First-principles data

With MACE-MPA-0 (machine-learned potential), we obtain for HfNb2CN2 (space group P-3m1) a volume of 11 Å^3/atom.